DFT results

amorphous SiO2 with 4.1 OH per nm², N atom (in a molecule with no bond to the surface; bonded to 3 C; accepting an H bond from O) of intact adsorbed NEt3, coverage 0.69 per nm² by r2SCAN+rVV10 (remark: one small patch, and a learned potential made the glass; the surface is metastable, as it has a lower form; at best metastable, as a reacted form is lower) -> minimum bond distance r_min(N–C) 1.47 Å, d_max(N–C) 1.48 Å, H···acceptor distance of the hydrogen bond accepted from O 1.54 Å, height above the topmost non-hydrogen atom of the adsorbate-free surface 1.6 Å